compound, space group, functional, theoretical E_gap [eV]
Hf3Co2Ni2Si5, Pmm2, HSE06 hybrid DFT, 0.00
Sc3Cu2Zn, P4/mmm, DFT-LDA, 0.00